Cs₂LiPuI₆ (C2/m) | r2SCAN+rVV10 | first moment of the normalized cesium partial phonon density of states: 37 cm⁻¹ | first moment of the normalized lithium partial phonon density of states: 200 cm⁻¹ | first moment of the normalized plutonium partial phonon density of states: 82 cm⁻¹ | first moment of the normalized iodine partial phonon density of states: 66 cm⁻¹
Mg₂FeF₆ (P4₂/mnm) | r2SCAN+U | first moment of the normalized magnesium partial phonon density of states: 344 cm⁻¹ | first moment of the normalized iron partial phonon density of states: 221 cm⁻¹ | first moment of the normalized fluorine partial phonon density of states: 302 cm⁻¹